Calculated properties

| Formula | Case | Method | Remark | ⁹¹Zr anisotropic hyperfine coupling constant b (A∥ = a + 2b) [MHz] |
|---|---|---|---|---|
| monoclinic ZrO2 | nearest-neighbor C_O–Sr_Zr pair, charge +1, spin 1/2, on the O site with 3 Zr at a mean 2.09 Å, about C1 symmetry, nucleus: Zr with 6 O at 2.00 to 2.30 Å and 1 C at 2.43 Å, 2.43 Å from the atom with the most spin | HSE06 | this charge is never the stable one; the isotropic part lacks core polarization | -5.66 |